Simulation summary

Compound  Space group  Case  Theory  Remark  Result
BiSbTe$_{3}$  P2/m, no. 10  B dopant on a Te site ($\mathrm{B_{Te}}$), ordered alloy, Wyckoff 2n, coordinated by 1 Sb and 2 Bi at an average distance of 3.04 Å  r²SCAN+rVV10 with HSE06 band edges  a further charge may be stable; a charge may not be stable; this method missed its lab check  highest stable charge -1 e; lowest stable charge -3 e
Ga$_{7}$AlAs$_{8}$  F$\bar{4}$3m, no. 216  Cl at an interstitial site ($\mathrm{Cl_{i}}$), ordered alloy  r²SCAN with HSE06 band edges  a lower state may be missing  highest stable charge 1 e; lowest stable charge -1 e
Aurivillius-phase SrBi2Ta2O9  Cmc21  Ir on Ta's site  HSE06  the carriers may be the host's own; a charge may not be stable; a further charge may be stable  highest stable charge 4 e
rhombohedral LaAlO3  R-3c  Ti on La's site  r²SCAN with HSE06 band edges  this method missed its lab check  highest stable charge 1 e; lowest stable charge -1 e
Ga$_{3}$AlP$_{4}$  P$\bar{4}$3m, no. 215  O dopant on a P site ($\mathrm{O_{P}}$), ordered alloy  HSE06  this method missed its lab check  highest stable charge 1 e; lowest stable charge -1 e
cubic BAs  -  substitutional bromine on the arsenic site  HSE06  -  highest stable charge 2 e; lowest stable charge 0.00 e
zinc-blende BP  F$\bar{4}$3m, no. 216  Sr dopant on a B site ($\mathrm{Sr_{B}}$)  HSE06  not checked against measurements  highest stable charge 1 e; lowest stable charge -1 e
InAl$_{3}$As$_{4}$  P$\bar{4}$3m, no. 215  Ni dopant on an In site ($\mathrm{Ni_{In}}$), ordered alloy  r²SCAN with HSE06 band edges  this method missed its lab check  highest stable charge 0.00 e; lowest stable charge -2 e
Dy$_{2}$O$_{3}$  Ia$\bar{3}$, no. 206  N dopant on an O site ($\mathrm{N_{O}}$)  HSE06  not checked against measurements  highest stable charge 4 e
zircon-type HfSiO$_{4}$  -  Be dopant on a Hf site ($\mathrm{Be_{Hf}}$)  r²SCAN with HSE06 band edges  a further charge may be stable  highest stable charge 2 e; lowest stable charge -2 e
stibnite Sb$_{2}$S$_{3}$  Pnma, no. 62  Ge dopant on a S site ($\mathrm{Ge_{S}}$), Wyckoff position 4c, coordinated by 3 Sb at an average distance of 2.75 Å  HSE06  a further charge may be stable  highest stable charge 4 e; lowest stable charge -2 e
1T-HfS2  P-3m1  Bi on Hf's site  r²SCAN+rVV10 with HSE06 band edges  a further charge may be stable; this method missed its lab check  highest stable charge 0.00 e; lowest stable charge -1 e
GaAlSb$_{2}$  P$\bar{4}$m2, no. 115  Cl at an interstitial site ($\mathrm{Cl_{i}}$), ordered alloy  HSE06  a lower state may be missing; this method missed its lab check  highest stable charge 1 e; lowest stable charge -1 e
In3AlAs4  P-43m  Te on As's site, an ordered alloy  HSE06  this method missed its lab check  highest stable charge 1 e; lowest stable charge 0.00 e
ScAl7N8  Cm  Gd on Sc's site, an ordered alloy  r²SCAN with HSE06 band edges  -  highest stable charge 1 e; lowest stable charge 0.00 e
B-Ta$_{2}$O$_{5}$  C2/c, no. 15  Pb dopant on a Ta site ($\mathrm{Pb_{Ta}}$)  DD-RSH-CAM  a further charge may be stable; this method missed its lab check  highest stable charge 0.00 e
zinc-blende GaP  F$\bar{4}$3m, no. 216  Br dopant on a P site ($\mathrm{Br_{P}}$)  HSE06  -  highest stable charge 2 e; lowest stable charge 0.00 e
α-AlF3  R-3c  interstitial K  HSE06  a lower state may be missing; a further charge may be stable; this method missed its lab check  highest stable charge 1 e; lowest stable charge 0.00 e
Al8SbAs7  F-43m  interstitial Pd, an ordered alloy  HSE06  a lower state may be missing; this method missed its lab check  highest stable charge 1 e; lowest stable charge 0.00 e
α-GeTe  -  Al at an interstitial site ($\mathrm{Al_{i}}$)  HSE06  a charge may not be stable; a lower state may be missing; this method missed its lab check  highest stable charge 3 e
Y$_{3}$Al$_{5}$O$_{12}$ garnet  -  Ni dopant on an Y site ($\mathrm{Ni_{Y}}$)  HSE06  a charge may not be stable; a further charge may be stable; the carriers may be the host's own; this method missed its lab check  highest stable charge 2 e
MgZnSe$_{2}$  P$\bar{4}$m2, no. 115  Ba dopant on a Zn site ($\mathrm{Ba_{Zn}}$), ordered alloy  r²SCAN+rVV10 with HSE06 band edges  a further charge may be stable  highest stable charge 1 e; lowest stable charge 0.00 e
cubic SrTiO3  Pm-3m  Ce on Ti's site  HSE06  the carriers may be the host's own; a charge may not be stable; not checked against measurements  highest stable charge 2 e
Zn$_{4}$SeS$_{3}$  P$\bar{4}$3m, no. 215  Ir dopant on a Zn site ($\mathrm{Ir_{Zn}}$), ordered alloy  HSE06  a charge may not be stable  highest stable charge 2 e; lowest stable charge -2 e